* ordered Sc0.5In0.5N in I-42d: DFT (PBEsol) isotropically averaged refractive index n(λ → ∞) 2.603, ne − no 0.012